Relaxed structures from a DFT study of these cases:
- an O vacancy with added Se near the interface of amorphous SiO2 on amorphous InGaZnO4
- an O vacancy near the interface of amorphous SiO2 on amorphous InGaZnO4

They can include metastable forms and reference structures, such as a clean host or a free molecule. Learned potentials proposed many of the starting structures, and made any amorphous part.

A periodic cell (Ga20In20O149SeSi35Zn20, charge +4), relaxed in r2SCAN:
245
Lattice="11 0 0 0 11 0 0 0 26.3236" pbc="T T T"
Si 9.289 10.105 0.108
O 7.601 9.99 0.175
O 4.674 10.26 0.219
O 6.723 1.914 0.458
O 1.544 7.479 0.528
O 9.729 0.561 0.56
O 4.64 3.77 0.62
Zn 0.462 5.798 0.553
Ga 6.26 0.175 0.713
Zn 8.809 2.166 0.681
O 2.141 2.52 0.737
O 1.991 10.4 0.811
In 5.414 5.813 0.907
O 9.551 5.999 1.009
O 6.655 7.478 1.175
O 9.991 9.046 1.153
Ga 0.911 8.792 1.841
Zn 3.009 3.912 1.938
In 8.644 7.57 1.906
In 1.837 1.034 2.168
O 9.055 3.25 2.249
O 1.077 4.779 2.201
Zn 4.553 9.466 2.525
O 6.043 10.868 2.493
O 4.296 5.483 2.674
O 2.681 8.516 2.818
Ga 10.705 3.686 2.892
O 10.95 7.544 3.086
O 6.016 2.948 3.18
O 0.696 10.302 3.156
O 3.471 10.991 3.275
O 0.49 2.105 3.395
O 3.162 2.6 3.418
Zn 7.852 2.578 3.556
Zn 3.667 7.068 3.693
O 8.188 8.644 3.658
Ga 5.555 4.618 3.769
Zn 0.835 5.987 3.84
Zn 7.385 10.362 3.82
In 4.993 1.295 3.92
O 7.024 5.735 3.908
Ga 2.237 9.89 4.129
O 5.129 8.334 4.151
O 8.555 0.875 4.253
O 10.363 4.633 4.513
In 10.652 0.649 4.651
Zn 6.836 7.533 4.78
In 9.996 8.258 4.795
O 2.413 6.248 4.95
Ga 2.517 2.282 5.115
O 6.141 10.987 5.223
O 1.766 0.615 5.394
O 4.782 4.702 5.448
In 8.403 5.074 5.383
O 7.344 3.235 5.556
O 2.672 9.079 5.7
O 8.569 7.104 5.849
Zn 4.982 9.431 5.842
O 10.61 9.905 5.814
O 4.242 2.004 5.873
O 1.855 3.631 6.239
Ga 3.135 5.015 6.23
O 0.212 7.102 6.179
In 7.938 1.286 6.336
O 10.132 1.919 6.308
Zn 10.86 3.738 6.293
Ga 1.952 7.578 6.503
Ga 5.645 3.559 6.673
O 6.161 8.023 6.765
In 1.957 10.55 7.234
O 9.456 4.894 7.297
O 3.16 6.447 7.426
O 8.105 10.517 7.449
O 6.137 1.871 7.521
O 4.26 10.238 7.486
Ga 4.47 1.067 7.559
O 6.573 4.984 7.588
Ga 10.074 6.704 7.59
Zn 9.976 9.903 7.647
Zn 5.32 6.592 7.842
Ga 7.477 8.796 7.807
O 4.019 3.972 7.914
O 2.739 1.321 8.222
O 1.667 8.663 8.22
Zn 10.381 1.734 8.316
O 9.195 8.174 8.338
O 8.507 2.311 8.384
O 0.289 0.036 8.482
Ga 2.43 3.103 8.478
Ga 7.978 4.139 8.532
O 0.593 3.29 8.741
O 0.444 6.187 8.841
Ga 6.81 1.486 9.261
O 4.424 7.671 9.329
In 2.348 6.996 9.445
O 6.785 9.06 9.52
O 5.032 0.803 9.633
In 4.739 9.717 9.592
Ga 10.844 4.681 9.701
O 6.641 3.318 9.846
Zn 4.904 4.215 9.88
O 9.008 4.824 9.945
Zn 0.992 9.648 9.965
O 3.159 3.166 10.29
O 6.47 6.041 10.461
O 7.738 0.678 10.629
In 8.386 9.618 10.708
O 2.877 10.163 10.68
O 3.69 5.705 10.85
In 3.199 1.188 10.918
O 10.367 10.235 10.859
Ga 5.07 7.032 10.984
O 1.475 8.004 11.15
Ga 8.068 5.772 11.285
O 9.891 2.434 11.425
O 0.571 4.969 11.38
In 7.861 2.639 11.511
Zn 2.425 4.357 11.624
O 9.07 7.24 11.712
Ga 10.665 0.806 11.808
O 4.805 8.614 11.95
O 1.35 1.508 11.97
In 0.17 6.903 12.396
O 6.03 2.451 12.451
O 8.014 4.459 12.615
O 7.584 9.479 12.63
Zn 10.521 3.831 12.655
In 2.731 8.934 12.731
O 3.736 1.244 13.002
Se 5.029 5.635 13.33
O 9.978 0.037 13.412
Si 5.238 1.538 13.54
O 2.127 6.853 13.528
Zn 8.565 8.024 13.483
Ga 5.774 9.271 13.455
Zn 7.986 0.139 13.636
O 2.348 4.151 13.562
O 6.013 0.112 13.69
O 10.336 5.486 13.742
O 10.445 8.389 13.758
O 1.413 10.187 13.788
In 1.925 1.888 13.979
O 8.312 1.983 14.148
O 10.922 2.686 14.205
Si 2.831 5.566 14.203
Si 10.881 9.888 14.198
In 6.924 3.623 14.292
O 6.78 8.066 14.539
O 4.106 9.229 14.453
O 5.324 2.464 14.858
O 6.104 5.536 14.893
Si 9.591 2.453 15.067
Si 9.749 5.407 15.23
O 8.547 6.502 15.406
O 8.96 3.962 15.462
Si 6.958 6.832 15.55
O 10.385 10.044 15.74
O 3.15 5.625 15.756
O 2.242 1.95 15.934
Si 4.09 9.643 16.059
O 9.83 1.539 16.348
O 10.952 5.541 16.255
O 5.411 10.542 16.296
O 2.775 10.443 16.525
O 7.928 10.791 16.53
Si 9.532 10.98 16.747
O 4.264 8.324 16.961
Si 2.498 0.937 17.146
O 4.389 3.737 17.143
O 6.504 6.973 17.056
Si 6.516 0.174 17.279
Si 3.425 5.015 17.252
O 6.299 1.782 17.408
O 1.941 4.735 17.835
Si 0.465 5.414 17.783
Si 5.158 7.38 17.914
O 3.791 1.363 18.038
Si 4.948 2.488 18.011
O 1.237 0.937 18.146
O 4.242 6.079 18.159
O 0.53 6.934 18.326
O 9.958 10.691 18.26
O 10.408 4.513 18.595
O 6.451 10.536 18.76
Si 10.958 0.681 19.086
O 5.738 8.062 19.257
O 10.07 2.005 19.354
O 5.332 3.031 19.484
O 2.567 8.076 19.619
Si 1.115 7.364 19.764
Si 10.269 3.515 19.864
Si 5.836 9.572 19.899
O 4.305 9.913 20.309
O 3.102 4.028 20.445
O 0.431 0.032 20.468
O 0.137 8.406 20.516
O 1.293 6.021 20.633
O 0.618 3.507 20.738
Si 4.673 3.819 20.722
O 9.027 4.023 20.786
O 5.3 5.304 20.913
Si 3.317 8.773 20.887
Si 1.75 4.563 21.129
O 6.672 9.697 21.269
Si 0.632 9.71 21.36
O 4.078 7.611 21.733
O 2.183 9.492 21.784
O 4.875 2.982 22.087
Si 5.039 6.368 22.102
Si 8.759 3.912 22.369
O 6.498 6.938 22.463
O 7.457 3.026 22.662
O 1.925 4.678 22.726
O 10.796 9.87 22.709
O 6.006 0.791 22.848
Si 6.693 10.331 22.778
O 8.925 8.023 22.887
Si 6.022 2.38 23.042
O 10.101 3.342 23.067
O 8.543 5.375 23.126
O 8.271 10.579 23.098
Si 7.872 6.872 23.261
O 4.388 5.549 23.374
Si 9.417 9.492 23.404
Si 2.936 5.03 23.916
O 6.02 9.368 23.876
O 5.673 2.778 24.581
Si 10.576 3.382 24.61
O 0.749 2.305 24.836
O 2.984 3.672 24.82
O 2.359 6.301 24.766
O 7.598 6.946 24.875
O 9.698 9.513 24.994
O 2.822 9.065 25.091
O 2.999 0.894 25.184
O 10.9 4.895 25.179
Si 2.256 2.348 25.44
O 9.171 3.143 25.432
In 8.702 5.256 25.62
In 6.192 8.431 25.646
Si 2.75 7.551 25.715
Si 3.101 10.44 25.93
Si 5.92 3.202 26.111
O 4.307 7.286 26.206
O 6.858 4.544 26.273

A periodic cell (Ga20In20O149SeSi35Zn20, charge +3, net moment 1 μB), relaxed in r2SCAN:
245
Lattice="11 0 0 0 11 0 0 0 26.3236" pbc="T T T"
O 6.893 4.56 0.12
Si 9.31 10.122 0.084
O 4.695 10.313 0.128
O 7.618 10.01 0.188
O 9.775 0.593 0.395
O 6.699 1.921 0.434
Zn 0.476 5.828 0.519
O 1.557 7.512 0.524
Zn 8.832 2.174 0.567
O 4.607 3.812 0.556
Ga 6.25 0.184 0.718
O 2.124 2.55 0.711
O 2.032 10.445 0.825
In 5.402 5.843 0.951
O 9.591 6.065 1.021
O 6.68 7.488 1.159
O 10.007 9.1 1.168
Zn 2.995 3.93 1.938
In 8.67 7.616 1.913
Ga 0.897 8.827 1.852
O 9.061 3.299 2.121
In 1.855 1.074 2.182
O 1.075 4.811 2.171
O 6.008 10.862 2.493
Zn 4.551 9.483 2.634
O 4.273 5.489 2.692
Ga 10.677 3.716 2.832
O 2.664 8.547 2.824
O 5.957 2.95 3.15
O 10.923 7.609 3.111
O 0.681 10.343 3.167
O 3.46 0.022 3.352
O 0.474 2.147 3.356
O 3.141 2.625 3.439
Zn 7.825 2.625 3.395
Zn 3.631 7.082 3.702
O 8.12 8.611 3.663
Ga 5.527 4.607 3.799
Zn 0.792 6.021 3.787
Zn 7.406 10.379 3.791
O 6.981 5.735 3.93
In 5.009 1.301 3.991
O 8.517 0.95 4.145
Ga 2.206 9.907 4.139
O 5.072 8.338 4.238
O 10.335 4.676 4.463
In 10.593 0.711 4.6
Zn 6.785 7.52 4.809
In 9.905 8.29 4.809
O 2.351 6.277 4.935
Ga 2.497 2.284 5.134
O 6.194 10.992 5.265
O 1.665 0.657 5.435
In 8.367 5.056 5.396
O 7.281 3.254 5.509
O 4.738 4.696 5.479
O 2.518 9.118 5.735
O 10.148 10.048 5.795
O 4.187 1.964 5.922
O 8.532 7.074 5.928
Zn 5.004 9.457 5.889
In 7.901 1.31 6.238
O 10.084 2.008 6.232
Zn 10.853 3.802 6.226
Ga 3.098 5.082 6.218
O 0.103 7.208 6.205
O 1.866 3.639 6.301
Ga 1.844 7.597 6.488
Ga 5.652 3.593 6.706
O 6.13 8.077 6.927
O 9.462 4.888 7.311
In 1.953 10.626 7.269
O 6.159 1.931 7.52
O 2.822 6.38 7.482
Ga 9.867 6.79 7.536
O 4.176 10.279 7.488
O 6.682 4.949 7.586
Ga 4.497 1.112 7.654
Zn 9.873 10.034 7.698
O 7.904 10.783 7.785
Ga 7.371 8.985 7.916
O 4.081 3.978 7.992
Zn 10.435 1.822 8.209
Zn 5.761 6.592 8.188
O 1.592 8.766 8.265
O 2.74 1.395 8.363
O 8.565 2.28 8.4
Ga 2.411 3.212 8.437
O 9.073 8.322 8.361
O 0.26 0.107 8.469
Ga 8.036 4.052 8.543
O 0.59 3.379 8.764
O 0.148 6.402 8.956
Ga 7.018 1.301 9.175
In 2.14 7.077 9.403
O 4.251 7.555 9.457
In 4.626 9.693 9.54
O 5.085 0.786 9.58
O 6.657 9.114 9.637
Ga 10.854 4.774 9.702
O 6.702 3.256 9.846
Zn 4.917 3.872 9.887
O 9.015 4.753 10.012
Zn 0.907 9.716 9.957
O 6.561 6.389 10.104
O 3.081 3.285 10.361
O 2.831 10.207 10.655
O 7.754 0.666 10.776
In 3.077 1.253 10.794
In 8.323 9.599 10.79
O 10.307 10.246 10.914
Ga 8.057 5.942 11.024
Ga 5.106 7.035 11.019
O 1.541 8.039 11.284
O 0.672 4.981 11.385
O 4.44 5.306 11.547
O 9.604 2.496 11.703
In 7.566 2.642 11.671
O 9.098 7.272 11.67
Ga 10.456 0.862 11.792
Zn 2.558 4.463 11.832
O 1.173 1.57 11.922
O 4.788 8.509 12.085
O 5.651 2.291 12.289
O 7.254 4.774 12.352
In 0.175 6.897 12.38
Zn 10.791 3.701 12.643
In 2.773 9.213 12.666
O 7.563 9.388 12.741
O 3.552 0.847 12.922
Se 5.67 5.263 13.066
Si 5.033 1.344 13.428
O 9.834 0.046 13.469
Zn 8.576 7.924 13.493
Ga 5.837 9.098 13.549
Zn 7.892 0.19 13.643
O 5.97 0.023 13.667
O 2.084 4.039 13.739
O 10.157 5.365 13.658
O 10.431 8.391 13.731
O 1.814 6.678 13.785
O 1.32 10.299 13.829
In 1.792 1.592 13.986
O 10.825 2.518 14.221
Si 10.786 9.892 14.192
O 8.073 2.101 14.485
O 4.136 9.16 14.51
O 6.946 7.753 14.611
Si 2.026 5.378 14.66
O 4.863 2.156 14.803
Si 9.551 2.434 15.181
Si 9.923 5.312 15.234
O 6.695 5.181 15.281
In 6.446 3.178 15.447
O 3.283 5.502 15.68
O 8.961 6.509 15.75
Si 7.301 6.613 15.732
O 9.277 3.937 15.784
O 10.378 9.963 15.765
O 0.538 5.323 15.908
O 2.103 1.826 15.954
Si 4.141 9.578 16.096
O 5.432 10.533 16.317
O 9.821 1.448 16.413
O 2.823 10.353 16.589
O 7.942 10.703 16.581
Si 9.552 10.895 16.782
O 4.42 8.281 17
O 4.673 3.705 17.06
Si 2.478 0.853 17.154
Si 3.677 5.004 17.178
O 6.775 7.038 17.18
Si 6.548 0.116 17.288
O 6.344 1.794 17.314
Si 0.763 5.272 17.645
O 2.235 4.629 17.825
Si 5.381 7.385 17.932
O 3.794 1.372 18
Si 4.971 2.432 18.054
O 4.5 6.029 18.096
O 0.694 6.821 18.088
O 1.304 0.789 18.249
O 9.973 10.6 18.293
O 10.633 4.397 18.368
O 6.417 10.644 18.81
Si 10.965 0.603 19.115
O 10.117 1.971 19.281
O 5.855 8.103 19.298
O 5.364 2.971 19.499
O 2.614 8.036 19.462
Si 1.166 7.318 19.576
Si 10.377 3.488 19.731
Si 5.857 9.613 19.942
O 0.159 8.351 20.303
O 4.298 9.887 20.269
O 1.318 5.968 20.439
O 3.177 4.025 20.477
O 0.327 10.979 20.538
O 0.713 3.471 20.62
O 9.146 4.058 20.622
Si 4.736 3.781 20.765
Si 3.318 8.707 20.776
O 5.4 5.25 20.904
Si 1.786 4.565 21.081
Si 0.602 9.587 21.297
O 6.676 9.804 21.294
O 4.053 7.522 21.595
O 2.163 9.382 21.664
O 4.936 2.917 22.094
Si 5.041 6.336 22.062
Si 8.818 3.945 22.22
O 7.533 3.002 22.457
O 6.445 6.984 22.453
O 1.878 4.778 22.666
O 10.842 9.633 22.691
Si 6.779 10.363 22.835
O 8.506 5.39 22.909
O 8.866 8.002 22.851
O 6.11 0.823 23.006
O 10.156 3.422 22.96
Si 6.141 2.422 23.056
O 8.376 10.583 23.061
Si 7.836 6.835 23.221
O 4.352 5.521 23.301
Si 9.435 9.419 23.407
Si 2.896 5.059 23.887
O 6.122 9.35 23.88
O 5.84 2.977 24.546
Si 10.536 3.445 24.543
O 2.938 3.68 24.745
O 2.374 6.342 24.742
O 0.698 2.353 24.806
O 7.574 6.849 24.832
O 9.68 9.415 24.995
O 2.952 0.924 25.145
O 2.816 9.099 25.083
O 10.876 4.932 25.152
O 9.088 3.183 25.278
Si 2.205 2.374 25.415
In 8.702 5.258 25.707
Si 2.758 7.588 25.714
In 6.224 8.436 25.66
Si 3.109 10.482 25.916
Si 5.943 3.255 26.136
O 4.315 7.309 26.196

A periodic cell (Ga20In20O149SeSi35Zn20, charge +3, net moment 1 μB), relaxed in r2SCAN:
245
Lattice="11 0 0 0 11 0 0 0 26.3236" pbc="T T T"
O 6.894 4.533 0.045
Si 9.313 10.077 0.089
O 4.668 10.278 0.137
O 7.621 9.995 0.197
O 9.821 0.534 0.415
O 6.707 1.903 0.426
Zn 8.854 2.1 0.424
Zn 0.49 5.802 0.418
O 4.619 3.787 0.537
O 1.56 7.489 0.523
O 2.073 2.5 0.62
Ga 6.236 0.16 0.669
O 2.015 10.383 0.77
In 5.43 5.81 0.927
O 9.607 6.024 0.967
O 6.681 7.467 1.149
O 10.001 9.05 1.169
Zn 2.996 3.889 1.804
Ga 0.88 8.8 1.821
In 8.673 7.558 1.874
O 9.104 3.27 1.954
In 1.815 1.031 2.078
O 1.087 4.774 2.078
O 5.987 10.862 2.452
Zn 4.511 9.472 2.554
Ga 10.678 3.692 2.73
O 4.274 5.464 2.655
O 2.63 8.524 2.835
Zn 7.805 2.595 3.122
O 5.969 2.975 3.129
O 10.916 7.585 3.115
O 0.641 10.342 3.083
O 3.141 2.551 3.237
O 0.505 2.16 3.338
O 3.441 10.975 3.304
Zn 3.636 7.049 3.61
O 8.123 8.625 3.596
Zn 0.776 5.961 3.658
Zn 7.437 10.408 3.699
Ga 5.509 4.608 3.801
O 6.982 5.723 3.816
In 4.969 1.31 3.871
O 8.485 1.024 4.026
Ga 2.154 9.933 4.107
O 5.067 8.324 4.188
O 10.267 4.67 4.338
In 10.526 0.704 4.509
Zn 6.799 7.508 4.665
O 2.344 6.171 4.837
In 9.887 8.28 4.791
Ga 2.354 2.284 4.895
O 6.24 0.075 5.185
O 1.599 0.627 5.298
In 8.354 5.045 5.289
O 4.733 4.791 5.479
O 7.181 3.342 5.595
O 4.079 2.018 5.704
O 2.166 9.105 5.715
O 9.975 10.079 5.724
Zn 5.183 9.488 5.776
O 1.682 3.665 5.926
O 8.485 7.058 5.851
Zn 10.761 3.768 6.126
In 7.826 1.366 6.165
O 10.001 1.983 6.16
Ga 3.029 4.9 6.243
Ga 1.875 7.405 6.166
O 0.085 7.242 6.25
Ga 5.592 3.642 6.728
O 6.037 8.067 6.956
O 4.106 10.275 7.161
In 1.715 10.632 7.165
Ga 4.36 1.086 7.329
O 9.387 4.874 7.254
O 2.97 6.495 7.371
O 5.979 1.925 7.477
Ga 9.835 6.73 7.517
Zn 9.668 10.066 7.633
O 3.778 3.986 7.785
O 6.439 4.989 7.763
Zn 5.177 6.528 7.821
O 7.681 10.666 7.781
Ga 7.295 8.819 8.032
O 2.696 1.273 8.156
Zn 10.333 1.84 8.178
O 8.421 2.257 8.255
O 9.065 8.268 8.314
O 0.08 0.08 8.377
Ga 7.888 4.044 8.562
O 2.035 9.081 8.631
Ga 2.456 3.003 8.65
O 0.621 3.311 8.763
O 0.261 6.302 8.844
Ga 6.883 1.131 9.032
In 4.101 9.66 9.209
In 2.146 7.099 9.33
O 4.33 7.522 9.446
O 5.05 0.512 9.492
Ga 10.813 4.715 9.661
O 6.661 3.15 9.847
O 6.777 8.803 9.847
O 8.98 4.775 9.915
Zn 1.095 9.775 10.218
O 3.293 3.052 10.349
Zn 5.125 4.123 10.365
O 7.757 0.536 10.556
O 6.453 5.943 10.661
Ga 5.686 7.571 10.751
In 8.497 9.607 10.868
O 2.971 10.202 10.998
O 10.473 10.302 10.998
In 3.722 1.144 11.151
O 1.565 7.915 11.203
O 0.541 4.886 11.369
Ga 8.115 5.634 11.35
In 7.701 2.386 11.533
O 9.78 2.354 11.497
O 3.974 5.207 11.565
Zn 2.132 3.795 11.753
O 9.09 7.132 11.765
Ga 10.775 0.889 11.938
O 1.462 1.703 12.038
O 5.66 2.048 12.121
O 4.948 8.407 12.209
In 0.243 6.828 12.429
O 7.966 4.245 12.608
Zn 10.299 3.808 12.664
In 2.852 8.861 12.838
O 7.715 9.474 12.781
Se 4.857 5.503 13.066
O 3.708 1.01 13.325
O 10.073 0.061 13.532
Si 5.252 1.439 13.601
O 2.112 6.809 13.622
Zn 8.636 7.921 13.562
Ga 5.897 9.205 13.63
O 2.309 4.066 13.7
O 10.269 5.458 13.745
O 10.511 8.365 13.735
O 6.117 0.076 13.841
O 1.48 10.141 13.834
Zn 8.089 0.087 13.895
In 1.929 1.835 14.142
O 10.928 2.67 14.196
Si 2.831 5.501 14.24
Si 10.95 9.841 14.238
O 8.316 1.991 14.296
In 7.065 3.739 14.534
O 6.923 7.941 14.607
O 4.193 9.145 14.58
O 5.438 2.563 14.708
Si 9.662 2.429 15.139
Si 9.883 5.404 15.305
O 6.337 5.452 15.274
O 9.115 3.953 15.599
O 8.764 6.537 15.622
Si 7.131 6.766 15.721
O 3.299 5.627 15.755
O 10.441 9.94 15.79
O 2.156 1.922 16.106
O 0.216 5.51 16.169
Si 4.147 9.602 16.166
O 9.955 1.465 16.374
O 5.468 10.512 16.365
O 7.999 10.776 16.524
O 2.831 10.421 16.587
Si 9.612 10.918 16.778
O 4.457 3.668 17.114
O 4.32 8.328 17.124
Si 3.597 5.017 17.239
O 6.712 7.217 17.19
Si 6.593 0.141 17.317
Si 2.533 0.888 17.262
O 6.366 1.75 17.43
Si 0.632 5.434 17.736
O 2.117 4.806 17.872
Si 5.011 2.459 18.031
Si 5.31 7.399 17.998
O 3.862 1.33 18.097
O 4.491 6.017 18.142
O 1.34 0.789 18.337
O 0.601 6.961 18.27
O 9.993 10.652 18.303
O 10.537 4.514 18.481
O 6.555 10.495 18.793
Si 10.967 0.653 19.154
O 10.119 2.023 19.277
O 5.793 8.04 19.403
O 5.39 3.052 19.485
O 2.617 8.113 19.586
Si 1.167 7.397 19.718
Si 10.334 3.539 19.762
Si 5.911 9.576 19.96
O 4.373 9.94 20.332
O 3.146 4.038 20.452
O 0.183 8.428 20.477
O 0.275 0.061 20.607
O 9.069 4.07 20.636
O 1.339 6.043 20.571
O 0.667 3.528 20.659
Si 4.715 3.828 20.723
O 5.332 5.316 20.924
Si 3.349 8.809 20.865
Si 1.779 4.588 21.091
O 6.746 9.748 21.316
Si 0.635 9.703 21.389
O 4.043 7.618 21.732
O 2.211 9.557 21.731
O 4.904 2.967 22.073
Si 5.022 6.388 22.096
Si 8.781 3.947 22.22
O 7.499 3.021 22.491
O 6.455 6.994 22.479
O 1.904 4.73 22.69
O 8.894 8.017 22.837
O 10.87 9.734 22.79
Si 6.776 10.362 22.828
O 6.082 0.817 22.913
O 10.14 3.403 22.902
Si 6.093 2.413 23.007
O 8.517 5.387 22.965
O 8.361 10.593 23.132
Si 7.859 6.854 23.215
O 4.369 5.552 23.354
Si 9.442 9.434 23.424
Si 2.926 5.015 23.891
O 6.086 9.398 23.908
O 5.791 2.893 24.53
Si 10.546 3.407 24.465
O 0.702 2.305 24.702
O 2.976 3.615 24.721
O 2.372 6.251 24.811
O 7.61 6.876 24.836
O 2.826 9.033 25.047
O 9.663 9.353 25.016
O 2.943 0.858 25.088
O 10.88 4.885 25.098
O 9.092 3.146 25.195
Si 2.199 2.314 25.329
In 8.716 5.223 25.635
In 6.239 8.404 25.633
Si 2.769 7.539 25.715
Si 3.1 10.425 25.865
Si 5.939 3.224 26.093
O 4.324 7.288 26.213

A periodic cell (Ga20In20O149SeSi35Zn20, charge +4), relaxed in r2SCAN:
245
Lattice="11 0 0 0 11 0 0 0 26.3236" pbc="T T T"
O 6.892 4.533 0.086
Si 9.294 10.085 0.092
O 7.6 9.999 0.203
O 4.598 10.29 0.231
O 9.798 0.541 0.433
O 6.673 1.904 0.395
Zn 8.827 2.106 0.403
Zn 0.489 5.798 0.404
O 4.597 3.808 0.524
O 1.557 7.484 0.544
O 2.034 2.505 0.613
Ga 6.211 0.164 0.667
O 1.944 10.377 0.774
In 5.426 5.819 0.936
O 9.615 6.012 0.998
O 6.707 7.456 1.145
O 9.989 9.056 1.168
Zn 2.987 3.893 1.781
Ga 0.863 8.822 1.815
In 8.688 7.557 1.9
O 9.116 3.233 1.964
In 1.784 1.04 2.07
O 1.078 4.771 2.079
Zn 4.468 9.512 2.487
O 5.984 10.895 2.462
Ga 10.67 3.697 2.745
O 4.278 5.479 2.668
O 2.592 8.545 2.841
Zn 7.807 2.591 3.137
O 5.976 2.999 3.143
O 10.883 7.61 3.137
O 0.614 10.362 3.114
O 3.146 2.564 3.216
O 3.413 10.996 3.296
O 0.531 2.185 3.402
Zn 0.754 5.978 3.624
Zn 3.619 7.072 3.581
O 8.107 8.628 3.625
Zn 7.415 10.416 3.709
Ga 5.504 4.626 3.817
In 4.955 1.33 3.851
O 6.981 5.741 3.862
O 8.477 1.022 4.056
Ga 2.141 9.949 4.12
O 5.042 8.356 4.155
O 10.237 4.692 4.344
In 10.515 0.699 4.535
Zn 6.764 7.527 4.65
Ga 2.301 2.292 4.845
O 2.324 6.173 4.81
In 9.867 8.3 4.823
O 6.215 0.094 5.202
O 1.598 0.625 5.337
In 8.33 5.055 5.338
O 4.745 4.822 5.508
O 7.173 3.33 5.625
O 4.046 2.039 5.683
O 2.21 9.118 5.733
Zn 5.143 9.498 5.745
O 9.925 10.095 5.774
O 1.667 3.67 5.901
O 8.493 7.072 5.927
Zn 10.753 3.777 6.103
Ga 1.871 7.409 6.124
In 7.815 1.356 6.189
O 10.009 1.992 6.17
Ga 3.014 4.885 6.213
O 0.084 7.322 6.312
Ga 5.593 3.637 6.754
O 5.999 8.053 6.934
O 4.14 10.286 7.193
In 1.74 10.636 7.198
Ga 4.34 1.103 7.267
O 9.4 4.87 7.284
O 2.959 6.491 7.336
O 5.949 1.912 7.528
Ga 9.81 6.747 7.532
Zn 5.145 6.462 7.718
Zn 9.649 10.074 7.685
O 3.773 3.99 7.766
O 6.479 4.978 7.756
O 7.648 10.643 7.837
Ga 7.263 8.802 7.999
Zn 10.361 1.837 8.157
O 2.748 1.263 8.256
O 8.434 2.214 8.252
O 0.097 0.066 8.411
O 9.016 8.268 8.409
Ga 7.914 4.015 8.566
Ga 2.502 3.022 8.687
O 2.108 9.107 8.674
O 0.664 3.297 8.753
O 0.244 6.32 8.866
Ga 6.868 1.13 9.1
In 4.203 9.63 9.219
In 2.149 7.089 9.278
O 4.313 7.456 9.416
Ga 10.857 4.693 9.636
O 5.059 0.487 9.652
O 6.651 8.778 9.843
O 6.734 3.078 9.856
O 9.036 4.702 9.943
Zn 1.085 9.683 10.209
O 3.304 3.09 10.427
O 7.791 0.484 10.619
O 6.529 5.803 10.631
Ga 5.712 7.378 10.61
Zn 5.228 3.907 10.655
In 8.448 9.492 10.831
O 10.435 10.144 10.97
In 3.53 1.081 11.101
O 3.112 10.016 11.114
O 1.558 7.867 11.19
O 0.635 4.886 11.337
Ga 8.176 5.566 11.368
O 9.86 2.326 11.457
In 7.797 2.377 11.556
O 4.117 5.284 11.642
Ga 10.718 0.766 11.822
Zn 2.374 4.1 11.805
O 9.068 7.123 11.761
O 1.452 1.391 11.963
O 5.731 2.282 12.157
In 0.2 6.823 12.369
O 4.979 7.756 12.387
Zn 10.514 3.734 12.616
O 7.984 4.232 12.642
O 7.629 9.352 12.768
In 2.746 8.868 12.886
Se 4.91 5.97 13.04
O 3.738 1.085 13.229
O 10.017 0.002 13.47
Si 5.269 1.519 13.542
Zn 8.619 7.853 13.601
O 6.106 0.102 13.663
O 2.438 4.269 13.711
O 10.356 5.4 13.688
O 2.049 6.978 13.705
O 10.499 8.344 13.71
Ga 5.943 9.202 13.719
Zn 8.059 0.09 13.779
O 1.423 10.178 13.939
In 1.852 1.462 14.083
O 8.364 1.97 14.246
O 0.011 2.594 14.152
Si 2.811 5.696 14.314
Si 10.867 9.815 14.251
In 7.093 3.703 14.55
O 4.21 9.174 14.518
O 6.894 7.915 14.7
O 5.477 2.516 14.755
Si 9.719 2.395 15.085
Si 9.946 5.372 15.245
O 6.383 5.401 15.333
O 9.195 3.921 15.548
O 8.806 6.512 15.507
O 3.363 5.791 15.793
Si 7.179 6.708 15.773
O 10.336 9.893 15.779
O 2.191 1.819 16
O 0.257 5.535 16.133
Si 4.206 9.607 16.15
O 9.998 1.433 16.322
O 5.489 10.579 16.271
O 2.868 10.355 16.606
O 7.976 10.823 16.551
Si 9.584 10.921 16.785
O 4.501 8.317 17.046
O 4.428 3.716 17.086
Si 2.55 0.857 17.224
Si 6.565 0.202 17.309
Si 3.62 5.09 17.258
O 6.839 7.129 17.271
O 6.354 1.808 17.418
Si 0.63 5.468 17.72
O 2.132 4.88 17.858
O 3.864 1.348 18.044
Si 4.987 2.508 18.005
Si 5.413 7.395 18.022
O 4.534 6.052 18.178
O 1.349 0.777 18.283
O 0.55 6.99 18.255
O 10.002 10.652 18.297
O 10.551 4.515 18.439
O 6.471 10.542 18.772
Si 10.989 0.659 19.13
O 10.147 2.032 19.226
O 5.84 8.079 19.414
O 5.343 3.093 19.463
O 2.571 8.116 19.567
Si 10.347 3.545 19.73
Si 1.109 7.422 19.709
Si 5.875 9.621 19.968
O 4.323 9.934 20.305
O 3.143 4.142 20.459
O 0.135 8.466 20.462
O 0.312 0.09 20.586
O 0.676 3.539 20.633
O 9.071 4.058 20.591
O 1.26 6.069 20.567
Si 4.704 3.869 20.721
O 5.377 5.33 20.94
Si 3.311 8.798 20.851
Si 1.751 4.631 21.093
O 6.691 9.818 21.329
Si 0.613 9.725 21.384
O 4.021 7.606 21.698
O 2.181 9.532 21.738
O 4.878 2.979 22.054
Si 5.013 6.399 22.101
Si 8.764 3.96 22.176
O 7.478 3.038 22.449
O 6.419 7.043 22.522
O 1.865 4.764 22.695
O 8.869 8.05 22.827
O 10.832 9.786 22.773
O 10.115 3.421 22.882
O 8.499 5.415 22.878
Si 6.736 10.402 22.857
O 6.048 0.856 22.959
Si 6.074 2.454 22.998
O 8.324 10.62 23.15
Si 7.855 6.865 23.194
O 4.341 5.557 23.343
Si 9.414 9.464 23.42
Si 2.904 5.014 23.891
O 6.046 9.444 23.947
Si 10.515 3.418 24.445
O 5.79 2.977 24.511
O 0.667 2.31 24.69
O 2.951 3.601 24.702
O 2.37 6.235 24.845
O 7.632 6.862 24.823
O 9.643 9.371 25.013
O 2.904 0.848 25.101
O 10.853 4.892 25.09
O 2.809 9.028 25.066
O 9.062 3.158 25.18
Si 2.163 2.311 25.319
In 6.273 8.382 25.624
In 8.708 5.227 25.665
Si 2.767 7.534 25.735
Si 3.054 10.421 25.886
Si 5.923 3.244 26.086
O 4.327 7.302 26.228
